Task: estimate the r²SCAN result for BaC2O4·H2O (No. 12).
Answer: mean Bader basin volume V_Bader of Ba 23.5 Å³, mean Bader basin volume V_Bader of H 2.2 Å³, mean Bader basin volume V_Bader of C 4.7 Å³ and mean Bader basin volume V_Bader of O 16.0 Å³

Task: estimate the r²SCAN result for K3Eu(BO3)2 (No. 58).
Answer: calculated electronic band gap 0.35 eV

Task: estimate the r²SCAN+rVV10 result for Ag2Hg7P8I6 (C2/m).
Answer: B/G 2.69, longitudinal sound velocity 3.32 km/s, shear-wave speed c_s 1.65 km/s, mean sound velocity v_m 1.86 km/s, Debye temperature θ_D 187 K and κ_min 0.42 W m⁻¹ K⁻¹

Q: What does r²SCAN give for SrMg2AuSi (I4mm)?
A: The stiffness matrix element C11 is 109 GPa, the stiffness matrix element C12 is 21.9 GPa, the stiffness matrix element C13 is 41.7 GPa, the stiffness matrix element C33 is 103 GPa, the stiffness matrix element C44 is 33.1 GPa and the stiffness matrix element C66 is 34.1 GPa.